Computed values

[DFT (r2SCAN)] orthorhombic Ba2Ag3Ge in Pmm2, orthorhombic: states at the Fermi level per eV per atom of its element (Ba 5d) = 0.70, states at the Fermi level per eV per atom of its element (Ag 4d) = 0.060, states at the Fermi level per eV per atom of its element (Ge 4s) = 0.039, states at the Fermi level per eV per atom of its element (Ge 4p) = 1.47
[DFT (r2SCAN)] ScFeNiP2 in I-4m2: states at the Fermi level per eV per atom of its element (Sc 3d) = 0.44, states at the Fermi level per eV per atom of its element (Fe 3d) = 0.65, states at the Fermi level per eV per atom of its element (Ni 3d) = 0.26, states at the Fermi level per eV per atom of its element (P 3p) = 0.13
[DFT (r2SCAN)] monoclinic Ca8IrPt2 in Cm, monoclinic: states at the Fermi level per eV per atom of its element (Ca 3d) = 0.31, states at the Fermi level per eV per atom of its element (Ir 5d) = 0.21, states at the Fermi level per eV per atom of its element (Pt 5d) = 0.060
[DFT (r2SCAN)] Ba2Ag4Zn3In in P-4m2: states at the Fermi level per eV per atom of its element (Ba 5d) = 0.69, states at the Fermi level per eV per atom of its element (Ag 4d) = 0.034, states at the Fermi level per eV per atom of its element (Zn 3d) = 0.004, states at the Fermi level per eV per atom of its element (In 5s) = 0.036, states at the Fermi level per eV per atom of its element (In 5p) = 0.97
[DFT (r2SCAN)] VNi15Ge4 in P4/mmm: states at the Fermi level per eV per atom of its element (V 3d) = 0.51, states at the Fermi level per eV per atom of its element (Ni 3d) = 0.27, states at the Fermi level per eV per atom of its element (Ge 4s) = 0.002, states at the Fermi level per eV per atom of its element (Ge 4p) = 0.14
[DFT (r2SCAN)] LiRh2Si2 in P4/mbm: states at the Fermi level per eV per atom of its element (Rh 4d) = 0.25, states at the Fermi level per eV per atom of its element (Si 3p) = 0.18
[DFT (r2SCAN)] tetragonal LaY2Cu in P4/mmm, tetragonal: states at the Fermi level per eV per atom of its element (La 5d) = 1.60, states at the Fermi level per eV per atom of its element (La 4f) = 0.16, states at the Fermi level per eV per atom of its element (Y 4d) = 1.05, states at the Fermi level per eV per atom of its element (Cu 3d) = 0.13
[DFT (r2SCAN)] monoclinic ZrCo2B2 in P2_1/m, monoclinic: states at the Fermi level per eV per atom of its element (Zr 4d) = 0.65, states at the Fermi level per eV per atom of its element (Co 3d) = 0.62, states at the Fermi level per eV per atom of its element (B 2p) = 0.17
[DFT (r2SCAN)] Co3InSnS2 in R-3m: states at the Fermi level per eV per atom of its element (Co 3d) = 0.27, states at the Fermi level per eV per atom of its element (In 5s) = 0.006, states at the Fermi level per eV per atom of its element (In 5p) = 0.032, states at the Fermi level per eV per atom of its element (Sn 5s) = 0.016, states at the Fermi level per eV per atom of its element (Sn 5p) = 0.018, states at the Fermi level per eV per atom of its element (S 3p) = 0.030
[DFT (r2SCAN)] tetragonal Rb2Mg5Tl3 in I4/mmm, tetragonal: states at the Fermi level per eV per atom of its element (Tl 6s) = 0.026, states at the Fermi level per eV per atom of its element (Tl 6p) = 1.31
[DFT (r2SCAN)] tetragonal SrCaRh2Si2 in P4mm, tetragonal: states at the Fermi level per eV per atom of its element (Sr 4d) = 0.64, states at the Fermi level per eV per atom of its element (Ca 3d) = 0.46, states at the Fermi level per eV per atom of its element (Rh 4d) = 0.25, states at the Fermi level per eV per atom of its element (Si 3p) = 0.29
[DFT (r2SCAN)] tetragonal Ca4AlSn3 in I4/mcm, tetragonal: states at the Fermi level per eV per atom of its element (Ca 3d) = 0.081, states at the Fermi level per eV per atom of its element (Al 3p) = 0.084, states at the Fermi level per eV per atom of its element (Sn 5s) = 0.013, states at the Fermi level per eV per atom of its element (Sn 5p) = 0.072
[DFT (r2SCAN)] hexagonal YZr2Ga6 in P6/mmm, hexagonal: states at the Fermi level per eV per atom of its element (Y 4d) = 0.52, states at the Fermi level per eV per atom of its element (Zr 4d) = 0.65, states at the Fermi level per eV per atom of its element (Ga 4s) = 0.009, states at the Fermi level per eV per atom of its element (Ga 4p) = 0.11
[DFT (r2SCAN)] rhombohedral NiRh4Ga3 in R-3m, rhombohedral: states at the Fermi level per eV per atom of its element (Ni 3d) = 1.56, states at the Fermi level per eV per atom of its element (Rh 4d) = 0.51, states at the Fermi level per eV per atom of its element (Ga 4s) = 0.013, states at the Fermi level per eV per atom of its element (Ga 4p) = 0.079
[DFT (r2SCAN)] tetragonal MgMnIr2 in P4/mmm, tetragonal: states at the Fermi level per eV per atom of its element (Mn 3d) = 0.41, states at the Fermi level per eV per atom of its element (Ir 5d) = 0.47
[DFT (r2SCAN)] orthorhombic ScZrGe2 in Amm2, orthorhombic: states at the Fermi level per eV per atom of its element (Sc 3d) = 0.54, states at the Fermi level per eV per atom of its element (Zr 4d) = 0.61, states at the Fermi level per eV per atom of its element (Ge 4s) = 0.005, states at the Fermi level per eV per atom of its element (Ge 4p) = 0.083
[DFT (r2SCAN)] monoclinic Nb5S2 in C2/c, monoclinic: states at the Fermi level per eV per atom of its element (Nb 4d) = 0.85, states at the Fermi level per eV per atom of its element (S 3p) = 0.072
[r2SCAN+rVV10] monoclinic TlAc3O3 in C2/m, monoclinic: states at the Fermi level per eV per atom of its element (Tl 6s) = 0.014, states at the Fermi level per eV per atom of its element (Tl 6p) = 0.68, states at the Fermi level per eV per atom of its element (Ac 6d) = 0.17, states at the Fermi level per eV per atom of its element (Ac 5f) = 0.048, states at the Fermi level per eV per atom of its element (O 2p) = 0.039
[DFT (r2SCAN)] Cs3Ba2CeO6 in C2/m: states at the Fermi level per eV per atom of its element (Ba 5d) = 0.078, states at the Fermi level per eV per atom of its element (Ce 5d) = 0.026, states at the Fermi level per eV per atom of its element (Ce 4f) = 0.48, states at the Fermi level per eV per atom of its element (O 2p) = 1.34
[r2SCAN+rVV10] InSn4Se5 in Immm: states at the Fermi level per eV per atom of its element (In 5s) = 0.43, states at the Fermi level per eV per atom of its element (In 5p) = 0.096, states at the Fermi level per eV per atom of its element (Sn 5s) = 0.032, states at the Fermi level per eV per atom of its element (Sn 5p) = 0.088, states at the Fermi level per eV per atom of its element (Se 4p) = 0.12
[r2SCAN+rVV10] tetragonal La2CuBi4 in P-4m2, tetragonal: states at the Fermi level per eV per atom of its element (La 5d) = 0.31, states at the Fermi level per eV per atom of its element (La 4f) = 0.10, states at the Fermi level per eV per atom of its element (Cu 3d) = 0.13, states at the Fermi level per eV per atom of its element (Bi 6s) = 0.022, states at the Fermi level per eV per atom of its element (Bi 6p) = 0.46
[DFT (r2SCAN)] hexagonal Sr3IrN3 in P6_3/m, hexagonal: states at the Fermi level per eV per atom of its element (Sr 4d) = 0.29, states at the Fermi level per eV per atom of its element (Ir 5d) = 0.88, states at the Fermi level per eV per atom of its element (N 2p) = 0.41
[DFT (r2SCAN)] monoclinic Rh6IrCu in C2/m, monoclinic: states at the Fermi level per eV per atom of its element (Rh 4d) = 1.03, states at the Fermi level per eV per atom of its element (Ir 5d) = 1.12, states at the Fermi level per eV per atom of its element (Cu 3d) = 0.38
[DFT (r2SCAN)] Sc12Ni6Bi in Im-3: states at the Fermi level per eV per atom of its element (Sc 3d) = 1.15, states at the Fermi level per eV per atom of its element (Ni 3d) = 0.47, states at the Fermi level per eV per atom of its element (Bi 6s) = 0.014, states at the Fermi level per eV per atom of its element (Bi 6p) = 0.19